According to rev-vdW-DF2, NbSi5C3Ge3 (P3m1) has a length of lattice vector a of 3.016 angstrom, a c-axis length of 22.52 angstrom, a crystallographic density Dx of 4.563 g/cc and an average nearest-neighbour interatomic distance of 2.166 angstrom.
At the PBE+D3(BJ) level, trigonal NbS2Se2Sn (P3m1) shows a length of lattice vector a of 3.505 angstrom, a c-axis length of 11.96 angstrom, a crystallographic density Dx of 5.662 g/cc and an average nearest-neighbour interatomic distance of 2.583 angstrom.
According to DFT-PBEsol, monoclinic Al3GaN4 (Pm) (-2% (010) biaxial strain) has a length of lattice vector a of 4.943 angstrom, a lattice parameter b of 3.175 angstrom, a c-axis length of 5.310 angstrom, a crystallographic density Dx of 4.119 g/cc, an average nearest-neighbour interatomic distance of 1.879 angstrom and a shortest bond length from N to its first coordination sphere of 1.862 angstrom.
According to DFT-PBEsol, cubic Al4AsP3 (P-43m) has a length of lattice vector a of 5.522 angstrom, a crystallographic density Dx of 2.719 g/cc and an average nearest-neighbour interatomic distance of 2.385 angstrom.